Computed values

Fr2RbYCl6 (Fm-3m) by r2SCAN+rVV10 -> energy offset between the first and second valence bands 0.00 eV
monoclinic CeNa₃Cl₇ (Cm) by r2SCAN+rVV10 -> energy offset between the first and second valence bands 0.37 eV
monoclinic BaLi₃Sb₂ (C2/m) by r2SCAN+rVV10 -> energy offset between the first and second valence bands 0.15 eV
MgIn2Te2Se2 (C2) by r2SCAN+rVV10 -> energy offset between the first and second valence bands 0.18 eV
NaH2PO4 (P21/c) by DFT (r2SCAN) -> energy offset between the first and second valence bands 0.00 eV
AgBiP2S6 (P-1) by r2SCAN+rVV10 -> energy offset between the first and second valence bands 0.22 eV
monoclinic NbOI₂Br (C2) by r2SCAN+rVV10 -> energy offset between the first and second valence bands 0.05 eV
orthorhombic CdCa₂P₂ (Cmc2₁) by DFT (r2SCAN) -> energy offset between the first and second valence bands 0.10 eV
triclinic C₁₂H₈ClNO₅S (P1̄) by r2SCAN+rVV10 -> energy offset between the first and second valence bands 0.24 eV
monoclinic Zr₂LiNa₃S₆ (C2/m) by DFT (r2SCAN) -> energy offset between the first and second valence bands 0.00 eV
Ca2AlGeP (P21/m) by DFT (r2SCAN) -> energy offset between the first and second valence bands 0.21 eV
monoclinic LaCsSiSe₄ (P2₁) by r2SCAN+rVV10 -> energy offset between the first and second valence bands 0.05 eV
LiHoZrS4 (Imma) by DFT (r2SCAN) -> energy offset between the first and second valence bands 0.03 eV
Mg2Sn2AsP3 (C2) by r2SCAN+rVV10 -> energy offset between the first and second valence bands 0.04 eV
CsRbWS4 (P21/m) by r2SCAN+rVV10 -> energy offset between the first and second valence bands 0.00 eV
orthorhombic ZrAgDyS₄ (Imma) by DFT (r2SCAN) -> energy offset between the first and second valence bands 0.09 eV
trigonal CdMgBaCl₆ (P3̄1c) by r2SCAN+rVV10 -> energy offset between the first and second valence bands 0.00 eV
RbPF6 (R-3m) by DFT (r2SCAN) -> energy offset between the first and second valence bands 0.00 eV
cubic BiTlLi₂ (Fm3̄m) by DFT (r2SCAN) -> energy offset between the first and second valence bands 0.76 eV
triclinic UCa₄K₂Si₄O₁₆ (P1̄) by DFT (r2SCAN) -> energy offset between the first and second valence bands 0.14 eV
tetragonal GaBaLiSb₂ (I4̄m2) by r2SCAN+rVV10 -> energy offset between the first and second valence bands 0.26 eV
triclinic C₁₂H₁₁BrN₂O (P1̄) by r2SCAN+rVV10 -> energy offset between the first and second valence bands 0.13 eV
monoclinic MgBr₂·4H₂O (P2₁/c) by r2SCAN+rVV10 -> energy offset between the first and second valence bands 0.04 eV
Te (R-3m) by r2SCAN+rVV10 -> energy offset between the first and second valence bands 0.41 eV